Simulation summary

Cu₃Ge (space group Pmmn), [001](010) slip, interplanar spacing at the slip plane 2.08 Å, lattice parameters b < c < a | PBEsol on r2SCAN geometries (remark: not checked against measurements) | γ_usf with in-plane atomic positions held fixed and relaxation along the plane normal: 941 mJ/m²
the (431) twin boundary in C11b MoSi2 | r2SCAN (remark: not checked against measurements) | work of separation (W_sep): 3.14 J m-2
Mo(CO)₄(N₂)(g) dissociating to Mo(CO)₃(N₂)(g) and CO(g) | r2SCAN-D4//ωB97X-D3(BJ) (remark: not checked against measurements) | bond dissociation energy at 0 K: 1.70 eV
gaseous GeO⁻, doublet, anion of: germanium monoxide | ωB97X-D3(BJ) | E_ZPE: 0.055 eV | harmonic wavenumber (ωe): 894 cm-1
NO overlayer on C54 TiSi₂(131) (mixed Si/Ti termination, a < b < c), 1.11 nm² of surface per periodic cell | r2SCAN+rVV10//rev-vdW-DF2 (remark: not checked against measurements; lies above a mixture of thinner and denser layers in rev-vdW-DF2) | integral adsorption energy per adsorbate at 4.5 nm⁻² (negative if bound): -3.15 eV
H2S adsorbed on α-quartz SiO2(10-10) with 7.6 vicinal silanols per nm², molecularly adsorbed at 0.76 per nm² | r2SCAN+rVV10 | surface deformation energy: 0.13 eV | distortion energy of the adsorbate, E_dist,ads: 0.00 eV | interaction energy of the deformed adsorbate and surface: -0.51 eV | nonlocal correlation contribution to the adsorption energy (dispersion): -0.13 eV | ΔZPE_ads: 0.06 eV | highest harmonic wavenumber of the adsorbate: 2692 cm-1
gaseous Ti(NMe2)(OH)⁻, doublet, anion of: (dimethylamido)(hydroxo)titanium | ωB97X-D3(BJ) | E_ZPE: 2.517 eV
monoclinic HfO₂ (space group P2₁/c), Fᵢ, N↑ − N↓ equivalent to 1 μB at q = 0 and 0 μB at q = -1, higher-lying local minimum at q = 0 | HSE06 + one-dimensional multiphonon theory (remark: the host also self-traps holes; from an extrapolated curve; near or past the s-wave limit, so it only shows fast capture; such values missed their lab check badly, and real capture can be far faster) | σp (direct multiphonon, 300 K, q = -1): 1.7e-13 cm² | σp (direct multiphonon, 150 K, q = -1): 3.8e-13 cm² | σp (direct multiphonon, 450 K, q = -1): 9.9e-14 cm² | Cp (300 K, direct multiphonon capture, defect charge q = -1 before capture): 1.1e-06 cm³/s | apparent activation energy Eσ for hole capture at charge -1, from the cross-section near 300 K: -0.03 eV